Relaxed structures from a DFT study of an adlayer of dmap on Al/Cu-terminated η2-CuAl(001) (axes b < c < a)

They can include metastable forms and reference structures, such as a clean host or a free molecule. Learned potentials proposed many of the starting structures, and made any amorphous part.

A slab (Al60C5Cu55H12NO), relaxed in rev-vdW-DF2 with the first 80 atoms held:
134
Lattice="11.861 0 0 -5.7262 10.3872 0 0 0 32.5" pbc="T T F"
Al 3.222 1.439 6
Cu 5.719 1.651 6.026
Al -0.295 3.516 6
Cu 2.202 3.728 6.026
Al 8.048 5.594 6
Cu -1.315 5.806 6.026
Al 4.531 7.671 6
Cu 7.028 7.883 6.026
Al 1.013 9.749 6
Cu 3.511 9.961 6.026
Al 8.217 1.863 6.053
Al 4.699 3.94 6.053
Al 1.182 6.018 6.053
Al -2.335 8.095 6.053
Al 6.008 10.173 6.053
Cu 1.074 1.818 7.314
Cu 9.417 3.895 7.314
Cu 5.9 5.973 7.314
Cu 2.382 8.05 7.314
Cu -1.135 10.128 7.314
Cu 10.333 1.429 7.399
Cu 6.815 3.507 7.399
Cu 3.298 5.584 7.399
Cu -0.219 7.662 7.399
Cu -3.737 9.739 7.399
Al 5.745 1.694 8.638
Al 2.228 3.772 8.638
Al -1.29 5.849 8.638
Al 7.054 7.926 8.638
Al 3.536 10.004 8.638
Al 2.954 0.985 8.86
Al -0.563 3.063 8.86
Al 7.78 5.14 8.86
Al 4.263 7.217 8.86
Al 0.745 9.295 8.86
Al 0.163 0.276 9.083
Al 8.507 2.353 9.083
Al 4.989 4.431 9.083
Al 1.472 6.508 9.083
Al -2.046 8.586 9.083
Cu 7.436 0.541 10.321
Cu 3.919 2.618 10.321
Cu 0.401 4.696 10.321
Cu -3.116 6.773 10.321
Cu 5.227 8.851 10.321
Cu 4.834 0.152 10.406
Cu 1.317 2.229 10.406
Cu -2.201 4.307 10.406
Cu 6.143 6.384 10.406
Cu 2.625 8.462 10.406
Al 9.552 0.107 11.668
Cu 0.189 0.319 11.694
Al 2.686 0.531 11.72
Al 6.035 2.185 11.668
Cu 8.532 2.397 11.694
Al -0.832 2.608 11.72
Al 2.517 4.262 11.668
Cu 5.015 4.474 11.694
Al 7.512 4.686 11.72
Al -1 6.34 11.668
Cu 1.497 6.551 11.694
Al 3.995 6.763 11.72
Al -4.518 8.417 11.668
Cu -2.02 8.629 11.694
Al 0.477 8.841 11.72
Cu 7.404 0.486 12.982
Cu 3.886 2.564 12.982
Cu 0.369 4.641 12.982
Cu -3.148 6.718 12.982
Cu 5.195 8.796 12.982
Cu 4.802 0.097 13.067
Cu 1.284 2.175 13.067
Cu -2.233 4.252 13.067
Cu 6.111 6.33 13.067
Cu 2.593 8.407 13.067
Al 0.214 0.362 14.305
Al 8.557 2.44 14.305
Al 5.04 4.517 14.305
Al 1.523 6.595 14.305
Al -1.995 8.672 14.305
Al 5.78 1.758 14.529
Al 2.27 3.844 14.52
Al -1.249 5.911 14.528
Al 3.592 10.089 14.524
Al 7.071 7.971 14.584
Al 2.981 1.034 14.738
Al -0.536 3.093 14.739
Al 7.824 5.166 14.731
Al 4.26 7.28 14.742
Al 0.777 9.345 14.757
Cu 10.299 1.262 16.121
Cu 6.727 3.369 16.061
Cu 3.223 5.439 16.069
Cu -2.883 7.216 16.143
Cu -0.304 7.523 16.063
Cu -3.848 9.637 16.057
Cu 7.694 0.975 16.172
Cu 4.178 3.06 16.181
Cu 0.659 5.131 16.169
Cu 5.51 9.274 16.181
Al 8.937 3.079 17.066
Al 5.451 5.199 17.105
Al 1.899 7.216 17.114
Al -1.654 9.282 17.117
Cu 3.03 1.123 17.234
Cu -0.471 3.206 17.223
Al 1.953 3.302 17.23
Cu 7.881 5.304 17.218
Cu 4.373 7.372 17.23
Al 5.503 1.297 17.297
Al -1.522 5.481 17.301
Cu 0.825 9.443 17.265
Al 3.307 9.597 17.26
Al 0.51 0.817 17.544
Al 6.917 7.644 17.565
O -4.457 8.291 19.124
H 4.944 9.465 19.587
N 0.248 0.615 19.714
H 10.173 1.487 19.724
H -0.342 2.661 19.723
H 2.298 0.142 20.006
C -0.686 1.696 20.125
H 1.905 1.88 20.069
H 5.131 7.073 20.142
C 5.795 9.723 20.239
C 6.744 8.527 20.335
C 1.563 0.877 20.355
C 5.957 7.311 20.832
H 6.625 6.44 20.88
H -4.343 8.753 21.096
H -0.733 1.75 21.227
H 5.399 9.929 21.252
H 1.464 0.825 21.454
H 5.536 7.487 21.835

A slab (Al60C5Cu55H12NO), relaxed in rev-vdW-DF2 with the first 80 atoms held:
134
Lattice="11.861 0 0 -5.7262 10.3872 0 0 0 32.5" pbc="T T F"
Al 3.222 1.439 6
Cu 5.719 1.651 6.026
Al -0.295 3.516 6
Cu 2.202 3.728 6.026
Al 8.048 5.594 6
Cu -1.315 5.806 6.026
Al 4.531 7.671 6
Cu 7.028 7.883 6.026
Al 1.013 9.749 6
Cu 3.511 9.961 6.026
Al 8.217 1.863 6.053
Al 4.699 3.94 6.053
Al 1.182 6.018 6.053
Al -2.335 8.095 6.053
Al 6.008 10.173 6.053
Cu 1.074 1.818 7.314
Cu 9.417 3.895 7.314
Cu 5.9 5.973 7.314
Cu 2.382 8.05 7.314
Cu -1.135 10.128 7.314
Cu 10.333 1.429 7.399
Cu 6.815 3.507 7.399
Cu 3.298 5.584 7.399
Cu -0.219 7.662 7.399
Cu -3.737 9.739 7.399
Al 5.745 1.694 8.638
Al 2.228 3.772 8.638
Al -1.29 5.849 8.638
Al 7.054 7.926 8.638
Al 3.536 10.004 8.638
Al 2.954 0.985 8.86
Al -0.563 3.063 8.86
Al 7.78 5.14 8.86
Al 4.263 7.217 8.86
Al 0.745 9.295 8.86
Al 0.163 0.276 9.083
Al 8.507 2.353 9.083
Al 4.989 4.431 9.083
Al 1.472 6.508 9.083
Al -2.046 8.586 9.083
Cu 7.436 0.541 10.321
Cu 3.919 2.618 10.321
Cu 0.401 4.696 10.321
Cu -3.116 6.773 10.321
Cu 5.227 8.851 10.321
Cu 4.834 0.152 10.406
Cu 1.317 2.229 10.406
Cu -2.201 4.307 10.406
Cu 6.143 6.384 10.406
Cu 2.625 8.462 10.406
Al 9.552 0.107 11.668
Cu 0.189 0.319 11.694
Al 2.686 0.531 11.72
Al 6.035 2.185 11.668
Cu 8.532 2.397 11.694
Al -0.832 2.608 11.72
Al 2.517 4.262 11.668
Cu 5.015 4.474 11.694
Al 7.512 4.686 11.72
Al -1 6.34 11.668
Cu 1.497 6.551 11.694
Al 3.995 6.763 11.72
Al -4.518 8.417 11.668
Cu -2.02 8.629 11.694
Al 0.477 8.841 11.72
Cu 7.404 0.486 12.982
Cu 3.886 2.564 12.982
Cu 0.369 4.641 12.982
Cu -3.148 6.718 12.982
Cu 5.195 8.796 12.982
Cu 4.802 0.097 13.067
Cu 1.284 2.175 13.067
Cu -2.233 4.252 13.067
Cu 6.111 6.33 13.067
Cu 2.593 8.407 13.067
Al 0.214 0.362 14.305
Al 8.557 2.44 14.305
Al 5.04 4.517 14.305
Al 1.523 6.595 14.305
Al -1.995 8.672 14.305
Al 5.781 1.758 14.529
Al 2.27 3.844 14.52
Al -1.249 5.911 14.528
Al 3.593 10.089 14.524
Al 7.071 7.971 14.584
Al 2.981 1.034 14.738
Al -0.537 3.092 14.739
Al 7.824 5.166 14.731
Al 4.26 7.28 14.741
Al 0.778 9.345 14.757
Cu 10.3 1.262 16.122
Cu 6.728 3.368 16.061
Cu 3.223 5.439 16.069
Cu -2.883 7.216 16.145
Cu -0.303 7.523 16.062
Cu -3.848 9.637 16.059
Cu 7.695 0.975 16.171
Cu 4.179 3.06 16.18
Cu 0.659 5.131 16.169
Cu 5.51 9.274 16.181
Al 8.937 3.078 17.068
Al 5.451 5.199 17.103
Al 1.898 7.215 17.114
Al -1.652 9.283 17.116
Cu 3.031 1.124 17.233
Cu -0.471 3.206 17.222
Al 1.954 3.303 17.229
Cu 7.881 5.304 17.218
Cu 4.371 7.372 17.228
Al 5.504 1.298 17.297
Al -1.522 5.48 17.301
Cu 0.825 9.443 17.265
Al 3.307 9.597 17.26
Al 0.512 0.819 17.544
Al 6.914 7.643 17.567
O -4.474 8.284 19.132
H 4.933 9.49 19.58
N 0.262 0.617 19.715
H 10.205 1.528 19.738
H -0.287 2.674 19.732
H 2.302 0.098 19.998
C -0.648 1.715 20.133
H 1.947 1.846 20.062
H 5.084 7.095 20.118
C 5.786 9.734 20.236
C 6.715 8.523 20.336
C 1.585 0.85 20.35
C 5.904 7.318 20.82
H 6.559 6.436 20.872
H -4.377 8.735 21.107
H -0.687 1.767 21.236
H 5.389 9.945 21.247
H 1.489 0.8 21.449
H 5.475 7.497 21.817

A slab (Al60C5Cu55H12NO), relaxed in rev-vdW-DF2 with the first 80 atoms held:
134
Lattice="11.861 0 0 -5.7262 10.3872 0 0 0 32.5" pbc="T T F"
Al 3.222 1.439 6
Cu 5.719 1.651 6.026
Al -0.295 3.516 6
Cu 2.202 3.728 6.026
Al 8.048 5.594 6
Cu -1.315 5.806 6.026
Al 4.531 7.671 6
Cu 7.028 7.883 6.026
Al 1.013 9.749 6
Cu 3.511 9.961 6.026
Al 8.217 1.863 6.053
Al 4.699 3.94 6.053
Al 1.182 6.018 6.053
Al -2.335 8.095 6.053
Al 6.008 10.173 6.053
Cu 1.074 1.818 7.314
Cu 9.417 3.895 7.314
Cu 5.9 5.973 7.314
Cu 2.382 8.05 7.314
Cu -1.135 10.128 7.314
Cu 10.333 1.429 7.399
Cu 6.815 3.507 7.399
Cu 3.298 5.584 7.399
Cu -0.219 7.662 7.399
Cu -3.737 9.739 7.399
Al 5.745 1.694 8.638
Al 2.228 3.772 8.638
Al -1.29 5.849 8.638
Al 7.054 7.926 8.638
Al 3.536 10.004 8.638
Al 2.954 0.985 8.86
Al -0.563 3.063 8.86
Al 7.78 5.14 8.86
Al 4.263 7.217 8.86
Al 0.745 9.295 8.86
Al 0.163 0.276 9.083
Al 8.507 2.353 9.083
Al 4.989 4.431 9.083
Al 1.472 6.508 9.083
Al -2.046 8.586 9.083
Cu 7.436 0.541 10.321
Cu 3.919 2.618 10.321
Cu 0.401 4.696 10.321
Cu -3.116 6.773 10.321
Cu 5.227 8.851 10.321
Cu 4.834 0.152 10.406
Cu 1.317 2.229 10.406
Cu -2.201 4.307 10.406
Cu 6.143 6.384 10.406
Cu 2.625 8.462 10.406
Al 9.552 0.107 11.668
Cu 0.189 0.319 11.694
Al 2.686 0.531 11.72
Al 6.035 2.185 11.668
Cu 8.532 2.397 11.694
Al -0.832 2.608 11.72
Al 2.517 4.262 11.668
Cu 5.015 4.474 11.694
Al 7.512 4.686 11.72
Al -1 6.34 11.668
Cu 1.497 6.551 11.694
Al 3.995 6.763 11.72
Al -4.518 8.417 11.668
Cu -2.02 8.629 11.694
Al 0.477 8.841 11.72
Cu 7.404 0.486 12.982
Cu 3.886 2.564 12.982
Cu 0.369 4.641 12.982
Cu -3.148 6.718 12.982
Cu 5.195 8.796 12.982
Cu 4.802 0.097 13.067
Cu 1.284 2.175 13.067
Cu -2.233 4.252 13.067
Cu 6.111 6.33 13.067
Cu 2.593 8.407 13.067
Al 0.214 0.362 14.305
Al 8.557 2.44 14.305
Al 5.04 4.517 14.305
Al 1.523 6.595 14.305
Al -1.995 8.672 14.305
Al -1.233 5.915 14.54
Al 7.091 7.991 14.54
Al 3.572 10.08 14.54
Al 5.763 1.721 14.597
Al 2.246 3.818 14.578
Al 2.966 1.013 14.692
Al -0.555 3.127 14.746
Al 0.801 9.33 14.748
Al 7.819 5.199 14.752
Al 4.293 7.27 14.753
Cu 6.746 3.386 16.041
Cu 10.261 1.307 16.075
Cu 4.185 3.058 16.142
Cu 3.222 5.453 16.08
Cu -0.298 7.542 16.073
Cu -3.809 9.606 16.058
Cu 7.676 1.02 16.205
Cu -2.837 7.234 16.189
Cu 5.498 9.321 16.188
Cu 0.718 5.146 16.258
Al 5.445 5.194 17.048
Al 0.642 1.063 17.078
Al 8.943 3.092 17.119
Al 1.922 7.295 17.058
Al -1.585 9.381 17.105
Cu 3.065 1.167 17.153
Cu -0.434 3.243 17.242
Cu 7.894 5.315 17.26
Al -1.494 5.478 17.313
Cu 4.372 7.412 17.255
Al 6.845 7.57 17.323
Cu 0.837 9.508 17.25
Al 3.311 9.669 17.326
Al 5.57 1.444 17.617
Al 2.123 3.456 17.558
H 4.875 3.988 18.886
O 5.679 2.111 19.252
H 3.514 5.556 19.576
C 4.998 3.235 19.72
N 2.436 3.717 19.68
H 1.749 5.713 19.746
H 3.356 1.835 19.832
H 0.333 3.804 19.979
H 1.043 2.171 20.107
C 2.628 5.136 20.068
C 3.565 2.858 20.181
C 1.197 3.232 20.346
H 6.801 4.193 20.411
C 5.82 3.906 20.815
H 5.323 4.809 21.203
H 2.732 5.218 21.164
H 3.513 2.859 21.287
H 1.292 3.354 21.439
H 5.975 3.201 21.645

A slab (Al60C5Cu55H12NO), relaxed in rev-vdW-DF2 with the first 80 atoms held:
134
Lattice="11.861 0 0 -5.7262 10.3872 0 0 0 32.5" pbc="T T F"
Al 3.222 1.439 6
Cu 5.719 1.651 6.026
Al -0.295 3.516 6
Cu 2.202 3.728 6.026
Al 8.048 5.594 6
Cu -1.315 5.806 6.026
Al 4.531 7.671 6
Cu 7.028 7.883 6.026
Al 1.013 9.749 6
Cu 3.511 9.961 6.026
Al 8.217 1.863 6.053
Al 4.699 3.94 6.053
Al 1.182 6.018 6.053
Al -2.335 8.095 6.053
Al 6.008 10.173 6.053
Cu 1.074 1.818 7.314
Cu 9.417 3.895 7.314
Cu 5.9 5.973 7.314
Cu 2.382 8.05 7.314
Cu -1.135 10.128 7.314
Cu 10.333 1.429 7.399
Cu 6.815 3.507 7.399
Cu 3.298 5.584 7.399
Cu -0.219 7.662 7.399
Cu -3.737 9.739 7.399
Al 5.745 1.694 8.638
Al 2.228 3.772 8.638
Al -1.29 5.849 8.638
Al 7.054 7.926 8.638
Al 3.536 10.004 8.638
Al 2.954 0.985 8.86
Al -0.563 3.063 8.86
Al 7.78 5.14 8.86
Al 4.263 7.217 8.86
Al 0.745 9.295 8.86
Al 0.163 0.276 9.083
Al 8.507 2.353 9.083
Al 4.989 4.431 9.083
Al 1.472 6.508 9.083
Al -2.046 8.586 9.083
Cu 7.436 0.541 10.321
Cu 3.919 2.618 10.321
Cu 0.401 4.696 10.321
Cu -3.116 6.773 10.321
Cu 5.227 8.851 10.321
Cu 4.834 0.152 10.406
Cu 1.317 2.229 10.406
Cu -2.201 4.307 10.406
Cu 6.143 6.384 10.406
Cu 2.625 8.462 10.406
Al 9.552 0.107 11.668
Cu 0.189 0.319 11.694
Al 2.686 0.531 11.72
Al 6.035 2.185 11.668
Cu 8.532 2.397 11.694
Al -0.832 2.608 11.72
Al 2.517 4.262 11.668
Cu 5.015 4.474 11.694
Al 7.512 4.686 11.72
Al -1 6.34 11.668
Cu 1.497 6.551 11.694
Al 3.995 6.763 11.72
Al -4.518 8.417 11.668
Cu -2.02 8.629 11.694
Al 0.477 8.841 11.72
Cu 7.404 0.486 12.982
Cu 3.886 2.564 12.982
Cu 0.369 4.641 12.982
Cu -3.148 6.718 12.982
Cu 5.195 8.796 12.982
Cu 4.802 0.097 13.067
Cu 1.284 2.175 13.067
Cu -2.233 4.252 13.067
Cu 6.111 6.33 13.067
Cu 2.593 8.407 13.067
Al 0.214 0.362 14.305
Al 8.557 2.44 14.305
Al 5.04 4.517 14.305
Al 1.523 6.595 14.305
Al -1.995 8.672 14.305
Al 2.282 3.839 14.538
Al -1.25 5.915 14.537
Al 7.088 8 14.545
Al 5.767 1.741 14.576
Al 3.553 10.037 14.595
Al 4.314 7.257 14.747
Al 0.757 9.321 14.688
Al 2.963 1.054 14.752
Al -0.524 3.121 14.75
Al 7.815 5.189 14.758
Cu 10.268 1.308 16.043
Cu 6.739 3.371 16.091
Cu 3.218 5.463 16.074
Cu -0.296 7.53 16.057
Cu -3.808 9.619 16.072
Cu 7.704 0.992 16.159
Cu 4.229 3.061 16.234
Cu 0.682 5.158 16.189
Cu -2.848 7.242 16.187
Cu 5.473 9.337 16.218
Al 5.445 5.232 17.03
Al 0.603 1.013 17.125
Al 8.964 3.109 17.059
Al 1.937 7.315 17.09
Al -1.576 9.37 17.086
Cu 0.847 9.48 17.142
Cu 4.358 7.433 17.244
Cu 3.085 1.165 17.259
Cu -0.449 3.24 17.256
Al 2.025 3.397 17.31
Cu 7.891 5.332 17.263
Al -1.497 5.492 17.316
Al 6.836 7.597 17.337
Al 5.629 1.379 17.56
Al 3.381 9.788 17.603
O 3.358 10.365 19.274
H 8.018 2.13 19.467
H 6.363 3.82 19.466
H 1.361 9.836 19.456
H 4.624 3.399 19.607
N 5.954 1.746 19.652
C 7.876 0.033 19.994
C 5.636 3.164 19.966
H 3.982 1.146 20.125
C 7.371 1.496 20.093
H -0.54 10.223 20.207
C 5.009 0.896 20.424
H 7.458 1.864 21.133
H 5.688 3.327 21.057
H 2.675 8.742 21.247
C 2.352 9.786 21.367
H 5.139 1.082 21.504
H 3.137 10.328 21.916
H 1.427 9.804 21.966

A slab (Al60C5Cu55H12NO), relaxed in rev-vdW-DF2 with the first 80 atoms held:
134
Lattice="11.861 0 0 -5.7262 10.3872 0 0 0 32.5" pbc="T T F"
Al 3.222 1.439 6
Cu 5.719 1.651 6.026
Al -0.295 3.516 6
Cu 2.202 3.728 6.026
Al 8.048 5.594 6
Cu -1.315 5.806 6.026
Al 4.531 7.671 6
Cu 7.028 7.883 6.026
Al 1.013 9.749 6
Cu 3.511 9.961 6.026
Al 8.217 1.863 6.053
Al 4.699 3.94 6.053
Al 1.182 6.018 6.053
Al -2.335 8.095 6.053
Al 6.008 10.173 6.053
Cu 1.074 1.818 7.314
Cu 9.417 3.895 7.314
Cu 5.9 5.973 7.314
Cu 2.382 8.05 7.314
Cu -1.135 10.128 7.314
Cu 10.333 1.429 7.399
Cu 6.815 3.507 7.399
Cu 3.298 5.584 7.399
Cu -0.219 7.662 7.399
Cu -3.737 9.739 7.399
Al 5.745 1.694 8.638
Al 2.228 3.772 8.638
Al -1.29 5.849 8.638
Al 7.054 7.926 8.638
Al 3.536 10.004 8.638
Al 2.954 0.985 8.86
Al -0.563 3.063 8.86
Al 7.78 5.14 8.86
Al 4.263 7.217 8.86
Al 0.745 9.295 8.86
Al 0.163 0.276 9.083
Al 8.507 2.353 9.083
Al 4.989 4.431 9.083
Al 1.472 6.508 9.083
Al -2.046 8.586 9.083
Cu 7.436 0.541 10.321
Cu 3.919 2.618 10.321
Cu 0.401 4.696 10.321
Cu -3.116 6.773 10.321
Cu 5.227 8.851 10.321
Cu 4.834 0.152 10.406
Cu 1.317 2.229 10.406
Cu -2.201 4.307 10.406
Cu 6.143 6.384 10.406
Cu 2.625 8.462 10.406
Al 9.552 0.107 11.668
Cu 0.189 0.319 11.694
Al 2.686 0.531 11.72
Al 6.035 2.185 11.668
Cu 8.532 2.397 11.694
Al -0.832 2.608 11.72
Al 2.517 4.262 11.668
Cu 5.015 4.474 11.694
Al 7.512 4.686 11.72
Al -1 6.34 11.668
Cu 1.497 6.551 11.694
Al 3.995 6.763 11.72
Al -4.518 8.417 11.668
Cu -2.02 8.629 11.694
Al 0.477 8.841 11.72
Cu 7.404 0.486 12.982
Cu 3.886 2.564 12.982
Cu 0.369 4.641 12.982
Cu -3.148 6.718 12.982
Cu 5.195 8.796 12.982
Cu 4.802 0.097 13.067
Cu 1.284 2.175 13.067
Cu -2.233 4.252 13.067
Cu 6.111 6.33 13.067
Cu 2.593 8.407 13.067
Al 0.214 0.362 14.305
Al 8.557 2.44 14.305
Al 5.04 4.517 14.305
Al 1.523 6.595 14.305
Al -1.995 8.672 14.305
Al 5.794 1.755 14.534
Al 2.269 3.842 14.525
Al -1.249 5.906 14.54
Al 7.102 8.015 14.516
Al 3.555 10.056 14.576
Al 2.976 1.031 14.748
Al -0.534 3.098 14.736
Al 4.317 7.25 14.742
Al 0.752 9.353 14.734
Al 7.807 5.197 14.758
Cu 10.29 1.275 16.082
Cu 6.736 3.371 16.065
Cu 3.22 5.448 16.065
Cu -0.299 7.532 16.067
Cu 5.454 9.293 16.149
Cu -3.858 9.63 16.091
Cu 7.74 0.979 16.229
Cu 4.175 3.054 16.166
Cu 0.678 5.157 16.186
Cu -2.859 7.216 16.164
Al 8.957 3.091 17.061
Al 5.41 5.151 17.119
Al 1.943 7.301 17.062
Al -1.634 9.311 17.1
Cu 3.032 1.133 17.242
Cu -0.466 3.232 17.208
Al 1.963 3.318 17.249
Cu 4.361 7.388 17.243
Cu 0.846 9.474 17.22
Al 5.517 1.313 17.297
Cu 7.875 5.303 17.266
Al -1.507 5.48 17.314
Al 6.817 7.549 17.26
Al 0.498 0.855 17.519
Al 3.393 9.713 17.581
O -0.021 0.651 19.158
H 8.03 1.332 19.713
H 9.802 1.628 19.712
H 4.991 8.504 19.742
N 3.49 9.976 19.727
H 1.419 9.495 19.81
H -4.439 8.79 19.978
C 8.998 1.005 20.121
H 2.525 8.111 20.051
C 2.363 9.174 20.276
C 4.751 9.413 20.323
C 5.961 10.356 20.355
C -4.651 9.561 20.738
H -3.786 10.237 20.786
H -0.351 0.721 21.154
H 8.972 1.095 21.221
H 4.532 9.105 21.362
H 2.308 9.316 21.369
H -4.769 9.066 21.714

A slab (Al60C10Cu55H24N2O2), relaxed in rev-vdW-DF2 with the first 80 atoms held:
153
Lattice="11.861 0 0 -5.7262 10.3872 0 0 0 32.5" pbc="T T F"
Al 3.222 1.439 6
Cu 5.719 1.651 6.026
Al -0.295 3.516 6
Cu 2.202 3.728 6.026
Al 8.048 5.594 6
Cu -1.315 5.806 6.026
Al 4.531 7.671 6
Cu 7.028 7.883 6.026
Al 1.013 9.749 6
Cu 3.511 9.961 6.026
Al 8.217 1.863 6.053
Al 4.699 3.94 6.053
Al 1.182 6.018 6.053
Al -2.335 8.095 6.053
Al 6.008 10.173 6.053
Cu 1.074 1.818 7.314
Cu 9.417 3.895 7.314
Cu 5.9 5.973 7.314
Cu 2.382 8.05 7.314
Cu -1.135 10.128 7.314
Cu 10.333 1.429 7.399
Cu 6.815 3.507 7.399
Cu 3.298 5.584 7.399
Cu -0.219 7.662 7.399
Cu -3.737 9.739 7.399
Al 5.745 1.694 8.638
Al 2.228 3.772 8.638
Al -1.29 5.849 8.638
Al 7.054 7.926 8.638
Al 3.536 10.004 8.638
Al 2.954 0.985 8.86
Al -0.563 3.063 8.86
Al 7.78 5.14 8.86
Al 4.263 7.217 8.86
Al 0.745 9.295 8.86
Al 0.163 0.276 9.083
Al 8.507 2.353 9.083
Al 4.989 4.431 9.083
Al 1.472 6.508 9.083
Al -2.046 8.586 9.083
Cu 7.436 0.541 10.321
Cu 3.919 2.618 10.321
Cu 0.401 4.696 10.321
Cu -3.116 6.773 10.321
Cu 5.227 8.851 10.321
Cu 4.834 0.152 10.406
Cu 1.317 2.229 10.406
Cu -2.201 4.307 10.406
Cu 6.143 6.384 10.406
Cu 2.625 8.462 10.406
Al 9.552 0.107 11.668
Cu 0.189 0.319 11.694
Al 2.686 0.531 11.72
Al 6.035 2.185 11.668
Cu 8.532 2.397 11.694
Al -0.832 2.608 11.72
Al 2.517 4.262 11.668
Cu 5.015 4.474 11.694
Al 7.512 4.686 11.72
Al -1 6.34 11.668
Cu 1.497 6.551 11.694
Al 3.995 6.763 11.72
Al -4.518 8.417 11.668
Cu -2.02 8.629 11.694
Al 0.477 8.841 11.72
Cu 7.404 0.486 12.982
Cu 3.886 2.564 12.982
Cu 0.369 4.641 12.982
Cu -3.148 6.718 12.982
Cu 5.195 8.796 12.982
Cu 4.802 0.097 13.067
Cu 1.284 2.175 13.067
Cu -2.233 4.252 13.067
Cu 6.111 6.33 13.067
Cu 2.593 8.407 13.067
Al 0.214 0.362 14.305
Al 8.557 2.44 14.305
Al 5.04 4.517 14.305
Al 1.523 6.595 14.305
Al -1.995 8.672 14.305
Al -1.238 5.924 14.546
Al 5.781 1.714 14.612
Al 2.247 3.82 14.579
Al 7.068 7.957 14.606
Al 3.555 10.059 14.584
Al 2.971 1.017 14.689
Al -0.554 3.122 14.738
Al 7.841 5.183 14.741
Al 4.272 7.243 14.682
Al 0.775 9.33 14.718
Cu 6.747 3.399 16.043
Cu -3.807 9.62 16.043
Cu 10.265 1.31 16.085
Cu 3.227 5.453 16.065
Cu -0.296 7.554 16.067
Cu 4.205 3.073 16.153
Cu -2.863 7.274 16.222
Cu 5.503 9.325 16.167
Cu 7.731 1.03 16.266
Cu 0.724 5.179 16.264
Al 0.661 1.095 17.032
Al 5.482 5.27 17.02
Al 1.958 7.355 17.017
Al 8.965 3.15 17.059
Cu 4.373 7.429 17.135
Al -1.579 9.389 17.106
Cu 3.081 1.178 17.153
Cu -0.421 3.274 17.23
Cu 7.892 5.362 17.246
Cu 0.856 9.526 17.203
Al -1.496 5.522 17.328
Al 2.137 3.478 17.54
Al 3.406 9.725 17.547
Al 5.59 1.449 17.616
Al 6.877 7.688 17.625
H 4.93 3.959 18.884
H 6.182 10.194 19.01
O 5.71 2.079 19.277
O 6.904 8.272 19.297
H 3.602 5.555 19.547
H 10.526 1.375 19.581
C 5.03 3.22 19.726
N 2.48 3.749 19.675
H 1.842 5.757 19.717
N 3.682 9.951 19.681
H 8.764 1.57 19.782
H 3.362 1.848 19.8
H 4.546 8.04 19.775
C 6.232 9.391 19.795
H 0.384 3.904 19.98
C 2.708 5.164 20.049
H 2.206 8.466 20.042
H 1.582 10.139 19.963
C 9.637 0.972 20.084
H 1.046 2.249 20.086
C 3.588 2.86 20.172
C 4.768 9.039 20.183
C 1.23 3.3 20.34
C 2.41 9.509 20.317
H 6.831 4.176 20.425
H -3.833 10.228 20.656
C 5.847 3.891 20.824
C -4.843 9.941 20.983
H 2.816 5.256 21.145
H 9.755 1.04 21.181
H 5.355 4.798 21.208
H 3.528 2.841 21.278
H 4.674 8.989 21.285
H 0.387 0.425 21.439
H 1.33 3.403 21.436
H 2.499 9.594 21.415
H 5.992 3.188 21.66
H -4.746 9.155 21.748
